Calculated properties

transition-state theory on r2SCAN+rVV10 predicts that HfCl4 adsorbed on a full inhibitor layer of aniline (bound by aniline → aniline*; 3.3 per nm²) on amorphous HfO2 with 6.7 × 10¹⁴ F atoms/cm² (1.19 nm² of surface per supercell) (remark: not checked against measurements; one patch of a glass that a learned potential made; the slab has a lower form; with estimated vibrations) has an Ea(molecular desorption, 250 °C) in the Arrhenius rate law of 0.44 eV, a base-10 logarithm of the Arrhenius A factor for non-dissociative desorption in s⁻¹ at 250 °C of 16.5, a log10 of the rate constant for non-dissociative desorption in s⁻¹ at 150 °C of 11.2, a log10 of the rate constant for non-dissociative desorption in s⁻¹ at 250 °C of 12.3 and a log10 of the rate constant for non-dissociative desorption in s⁻¹ at 350 °C of 12.9.

transition-state theory on r2SCAN+rVV10 gives bis(cyclopentadienyl)dimethylhafnium adsorbed on a full inhibitor layer of aniline (bound by aniline → C6H6N* + ½ H2; 1.9 per nm²) on pristine Ru(0001) (1.57 nm² of surface per supercell) (remark: not checked against measurements; with estimated vibrations) an Ea(molecular desorption, 250 °C) in the Arrhenius rate law of 0.82 eV, a base-10 logarithm of the Arrhenius A factor for non-dissociative desorption in s⁻¹ at 250 °C of 17.8, a log10 of the rate constant for non-dissociative desorption in s⁻¹ at 150 °C of 8.0, a log10 of the rate constant for non-dissociative desorption in s⁻¹ at 250 °C of 9.9 and a log10 of the rate constant for non-dissociative desorption in s⁻¹ at 350 °C of 11.1.

transition-state theory on r2SCAN+rVV10 gives bis(ethylcyclopentadienyl)ruthenium adsorbed on a full inhibitor layer of (dimethylamino)dimethyl(octyl)silane (bound by SiMe2(nOct)(NMe2) + H* → SiC10H23* + C2H7N; 2.8 per nm²) on amorphous SiO2 surface with an OH density of 4.1 nm⁻² (1.45 nm² of surface per supercell) (remark: not checked against measurements; one patch of a glass that a learned potential made; the slab has a lower form; with estimated vibrations) an Ea(molecular desorption, 250 °C) in the Arrhenius rate law of 0.96 eV, a base-10 logarithm of the Arrhenius A factor for non-dissociative desorption in s⁻¹ at 250 °C of 18.2, a log10 of the rate constant for non-dissociative desorption in s⁻¹ at 150 °C of 6.7, a log10 of the rate constant for non-dissociative desorption in s⁻¹ at 250 °C of 9.0 and a log10 of the rate constant for non-dissociative desorption in s⁻¹ at 350 °C of 10.4.

transition-state theory on r2SCAN+rVV10 predicts that RuO4 adsorbed on a full inhibitor layer of 1-hexyne (bound by BuCCH → C6H9* + ½ H2; 5.6 per nm²), less one molecule per cell, on bare TiN(100) surface (1.78 nm² of surface per supercell) (remark: not checked against measurements; its electronic state is in doubt; the adsorbed precursor is ionized, so this holds only at about one per cell; with estimated vibrations) has an Ea(molecular desorption, 250 °C) in the Arrhenius rate law of 0.91 eV, a base-10 logarithm of the Arrhenius A factor for non-dissociative desorption in s⁻¹ at 250 °C of 15.4, a log10 of the rate constant for non-dissociative desorption in s⁻¹ at 150 °C of 4.5, a log10 of the rate constant for non-dissociative desorption in s⁻¹ at 250 °C of 6.6 and a log10 of the rate constant for non-dissociative desorption in s⁻¹ at 350 °C of 8.0.